DFT results

transition-state theory on r2SCAN+rVV10 (no better than guessing on published processes) gives the initial uptake of MoCl5 after the inhibitor 1,2,4-triazole (100 Pa; a full layer wherever it stays) on pristine W(110) compared with an amorphous Si$_{3}$N$_{4}$ surface carrying 4.3 NH$_{2}$ and 4.3 NH groups per nm² (precursor pressure of 10 Pa) (remark: this method missed its lab check on sticking probabilities; first steps on ideal surfaces, not a film's selectivity; one patch of a glass that a learned potential made; the slab has a lower form; this approach missed its lab check on selectivity; uptake on Si3N4 may be too high; uptake on W(110) may be too high) a log10 of the ratio of the uptake rate on W(110) to that on Si$_{3}$N$_{4}$ at 250 °C of 0.0, a log10 of the ratio of the uptake rate on W(110) to that on Si$_{3}$N$_{4}$ at 400 °C of 0.1 and a log10 of the ratio of the uptake rate on W(110) to that on Si$_{3}$N$_{4}$ at 550 °C of 0.5.